Computed values

Ca2Cu2Sn3 (space group Cmcm) / r2SCAN+rVV10 / shear modulus G: 39 GPa / modulus of elasticity: 97 GPa
CuHg2GaS4 (space group I-4) / r2SCAN / shear modulus G: 24 GPa / modulus of elasticity: 65 GPa